r²SCAN+rVV10 predicts that the reaction MeSH → CH3S* + H* (by C-H scission; MeSH = methanethiol) on bare Ru(0001) (1.01 nm² cell) (remark: this method missed its lab check on barriers) has an activation barrier from the adsorbed state of 0.60 eV and an E_TS relative to the separated reactants of -1.20 eV.
PBEsol gives random substitution of silicon by germanium in CoSi (cobalt monosilicide) (P213, no. 198) (concentration 24% on the silicon sublattice, 12.0 per 100 sites overall) a typical Ge–Ge nearest-neighbor distance of 2.77 Å, a typical d_NN(Ge→Si) of 2.74 Å, a typical d_NN(Ge→Co) of 2.34 Å, a typical Si–Si nearest-neighbor distance of 2.71 Å, a typical d_NN(Si→Co) of 2.30 Å and a typical Co–Co nearest-neighbor distance of 2.68 Å.
rev-vdW-DF2 predicts that the reaction TaCp(CO)2* → TaCp(CO)* + CO* on Al-terminated Al3Ta(110) has a breaking Ta-C bond distance at the TS of 2.52 Å, a ν_imag of the transition state (magnitude, slab frozen) of 97 cm⁻¹, a net Bader charge of the adsorbate at the transition state of -2.25 e and an E_ZPE(TS) − E_ZPE(IS) of -0.04 eV.
r2SCAN gives a substitutional antimony atom paired with the hydrogen interstitial (Sb_Ge–H_i) in diamond-cubic germanium (Fd-3m, no. 227) (at the measured lattice, charge 0, C3v symmetry, local vibrational mode: the highest of 2, mainly a stretch of Ge-H) (remark: the cell may be too small) an ω_harm of 1729 cm⁻¹, a harmonic vibrational frequency (64-site supercell, single k-point) of 1732 cm⁻¹ and a harmonic wavenumber with deuterium substituted for the hydrogen atom of the defect of 1229 cm⁻¹.
r2SCAN predicts that V_O defect in amorphous In-Ga-Zn oxide, In/Ga/Zn = 5/1/6 (N = 162 atoms, sample 5) (remark: a learned potential made the glass; not checked against measurements) has a mean O-site energy relative to the most stable form identified, over all O sites, +2 charge state, local relaxations only of 1.18 eV and a σ_E over all O sites (q = +2, each only locally relaxed) of 0.62 eV.
PBEsol gives the band of the antisymmetric Si-C stretch of CH3 bonded to Si (mixed with the rock of CH3 bonded to Si; one mode per cell) at the reacting site after the step O-H* + SiMe3(NMe2) → O-SiMe3* + HNMe2 on hydroxylated monoclinic ZrO2(-111), with 4.5 bridging OH per nm² (1.3 nm² cell) (remark: not checked against measurements; the product may have lower forms; rough, from few k-points) a sum of the two in-plane components of the infrared intensity per cell of 2.6 km/mol.
PBE0-D3(BJ)//ωB97X-D3(BJ) gives gaseous SeCl(NCO) (name: chloro(isocyanato)selenium) (remark: not checked against measurements) a vertical ionisation energy (VIE) of 9.05 eV, an AIE of 8.89 eV, an electron affinity at the fixed neutral geometry of 0.82 eV, an adiabatic electron affinity (AEA) of 2.36 eV and a VDE (anion) of 3.67 eV.
ωB97M-V/SMD//B3LYP-D4 with no outer waters gives the aqueous complexation reaction [Al(H2O)6]³⁺ + Br⁻ = [AlBr(H2O)5]²⁺ + H2O (remark: this method missed its lab check; the method's mean absolute error on like measurements is 8.1 log units) a log10 of the stability constant at 25 °C of 2.1 and a standard Gibbs free energy of reaction at 25 °C of -12.2 kJ/mol.